First-principles data

Task: estimate the a thermal average over PBEsol's bands (fitted to HSE06's) result for LiErCl4 (space group P2/c).
Answer: m*_cond (electrons, HSE06 bands) 1.566 m0